DFT results

Q: What does PBE0-D3(BJ)//ωB97X-D3(BJ) give for the gas-phase dissociative electron attachment e⁻ + InMe2 → InMe + CH3⁻ (remark: not checked against measurements)?
A: The thermochemical threshold at 0 K is 1.19 eV.

Q: What does CCSD(T)//ωB97X-D3(BJ) give for the Ti(NH2)3⁺ + NH2 + 2e⁻ channel in electron ionization of gas-phase Ti(NH2)4 (remark: not checked against measurements)?
A: The thermochemical threshold at 0 K is 10.18 eV.

Task: estimate the ωB97M-V//ωB97X-D3(BJ) result for the electron-induced heterolysis Ge(OH)4 → Ge(OH)3⁺ + OH⁻ in the gas phase (remark: not checked against measurements).
Answer: thermochemical threshold at 0 K 10.40 eV

Q: What does CCSD(T)//ωB97X-D3(BJ) give for the electron-attachment-induced cleavage of vapor-phase TaH4 into neutral TaH3 and the atomic hydrogen anion (remark: not checked against measurements)?
A: The thermochemical threshold at 0 K is 2.28 eV.

Q: What does ωB97M-V//ωB97X-D3(BJ) give for the gas-phase dissociative ionization e⁻ + Zr(NH2)(NMe2) → Zr(NMe2) + NH2⁺ + 2 e⁻ (remark: not checked against measurements; a ground state's spin is unsure; spin-contaminated)?
A: The thermochemical threshold at 0 K is 15.36 eV.

Q: What does CCSD(T)//ωB97X-D3(BJ) give for the appearance of I⁺ from gaseous RuI(CO) under electron impact (co-products: Ru(CO) + 2 e⁻) (remark: not checked against measurements; includes a large, rough spin-orbit shift; a ground state's spin is unsure)?
A: The thermochemical threshold at 0 K is 12.76 eV.

Task: estimate the r2SCAN-D4//ωB97X-D3(BJ) result for the electron-attachment-induced cleavage of vapor-phase SbOCl3 into neutral SbCl3 and the atomic oxygen anion (remark: not checked against measurements).
Answer: thermochemical threshold at 0 K 0.90 eV

Task: estimate the B2GP-PLYP-D3(BJ)//ωB97X-D3(BJ) result for electron-impact cracking of SiHCl gas to SiCl⁺ + H + 2e⁻ (remark: not checked against measurements).
Answer: thermochemical threshold at 0 K 10.28 eV

Task: estimate the PBE0-D3(BJ)//ωB97X-D3(BJ) result for the gas-phase dissociative electron attachment e⁻ + VMe2 → VMe + CH3⁻ (remark: not checked against measurements).
Answer: thermochemical threshold at 0 K 2.42 eV

Task: estimate the B2GP-PLYP-D3(BJ)//ωB97X-D3(BJ) result for the dissociative attachment process e + RuI(CO)2 → I + Ru(CO)2⁻ in the gas phase (remark: not checked against measurements).
Answer: thermochemical threshold at 0 K 1.30 eV

Q: What does r2SCAN-D4//ωB97X-D3(BJ) give for the NH2⁻ + RhF2 fragmentation channel in DEA to gaseous RhF2(NH2) (remark: not checked against measurements; a ground state's spin is unsure)?
A: The thermochemical threshold at 0 K is 1.66 eV.

Task: estimate the r2SCAN-D4//ωB97X-D3(BJ) result for the gas-phase dissociative electron attachment e⁻ + GeH3(NEtMe) → GeH3⁻ + NEtMe (remark: not checked against measurements).
Answer: thermochemical threshold at 0 K 1.11 eV

Q: What does B2GP-PLYP-D3(BJ)//ωB97X-D3(BJ) give for the gas-phase ion-pair formation e⁻ + Ni(dmap)2 → Ni(dmap)⁻ + dmap⁺ (rearranged) + e⁻ (dmap: 1-dimethylamino-2-propoxo) (remark: not checked against measurements; a ground state's spin is unsure; an electronic state is unsure)?
A: The thermochemical threshold at 0 K is 9.50 eV.

Q: What does ωB97M-V//ωB97X-D3(BJ) give for the gas-phase dissociative ionization e⁻ + Si(iPr)F3 → SiF3⁺ + iPr + 2 e⁻ (remark: not checked against measurements)?
A: The thermochemical threshold at 0 K is 13.07 eV.

Task: estimate the ωB97M-V//ωB97X-D3(BJ) result for the gas-phase dissociative electron attachment e⁻ + TiCl(OH) → Ti(OH)⁻ + Cl (remark: not checked against measurements).
Answer: thermochemical threshold at 0 K 4.40 eV

Q: What does CCSD(T)//ωB97X-D3(BJ) give for the gas-phase ion-pair formation e⁻ + Sb(OEt) → Sb⁻ + OEt⁺ (rearranged) + e⁻ (remark: not checked against measurements)?
A: The thermochemical threshold at 0 K is 7.78 eV.

Q: What does r2SCAN-D4//ωB97X-D3(BJ) give for the gas-phase dissociative electron attachment e⁻ + Mg(allyl)2 → Mg(allyl) + allyl⁻ (remark: not checked against measurements)?
A: The thermochemical threshold at 0 K is 1.67 eV.

Q: What does B2GP-PLYP-D3(BJ)//ωB97X-D3(BJ) give for the gas-phase ion-pair formation e⁻ + ReO2Me → Re(O)Me⁺ + O⁻ + e⁻ (remark: not checked against measurements; a ground state's spin is unsure)?
A: The thermochemical threshold at 0 K is 14.16 eV.

Task: estimate the B2GP-PLYP-D3(BJ)//ωB97X-D3(BJ) result for the gas-phase ion-pair formation e⁻ + BH2(AsH3) → BH(AsH3)⁺ (rearranged) + H⁻ + e⁻ (remark: not checked against measurements; the neutral has a lower form).
Answer: thermochemical threshold at 0 K 9.94 eV

Q: What does r2SCAN-D4//ωB97X-D3(BJ) give for the electron-attachment-induced cleavage of vapor-phase TiF4 into neutral TiF3 and the atomic fluorine anion (remark: not checked against measurements)?
A: The thermochemical threshold at 0 K is 2.73 eV.

Q: What does B2GP-PLYP-D3(BJ)//ωB97X-D3(BJ) give for the gas-phase ion-pair formation e⁻ + HfCl2(OtBu) → HfCl(OtBu)⁺ + Cl⁻ + e⁻ (remark: not checked against measurements)?
A: The thermochemical threshold at 0 K is 8.20 eV.

Q: What does CCSD(T)//ωB97X-D3(BJ) give for ion-pair production in the gas phase (e + CoH(CO) → CO⁺ + CoH⁻ + e) (remark: not checked against measurements; a ground state's spin is unsure)?
A: The thermochemical threshold at 0 K is 14.94 eV.

Q: What does CCSD(T)//ωB97X-D3(BJ) give for the electron-induced heterolytic cleavage IrO2Cl2 → IrO2Cl⁺ + Cl⁻ in the gas phase (remark: not checked against measurements; some of this molecule's thresholds have a large triples correction)?
A: The thermochemical threshold at 0 K is 8.00 eV.

Task: estimate the ωB97M-V//ωB97X-D3(BJ) result for the gas-phase dissociative ionization e⁻ + ZrCp(NMe2)3 → Zr(NMe2)3 + Cp⁺ + 2 e⁻ (remark: not checked against measurements).
Answer: thermochemical threshold at 0 K 12.51 eV